First-principles data

hexagonal Sc3PtGa5 in P-62m | PBEsol+SOC | total e–ph coupling constant: 0.16 | relative contribution of the three lowest phonon branches to λ: 15 % | T_c: 0.00 K | anisotropic T_c: 0.00 K | renormalized Sommerfeld coefficient γ_0(1 + λ_ep): 6.1 mJ/(K² mol of formula units) | total density of states at E_F (spin up + spin down): 0.25 per eV per atom
thiospinel CuIr2S4 in Fd-3m | DFT-r2SCAN | total e–ph coupling constant: 0.59 | relative contribution of the three lowest phonon branches to λ: 29 % | T_c: 2.3 K | anisotropic T_c: 2.4 K | McMillan T_c: 2.7 K | Allen–Dynes T_c: 2.8 K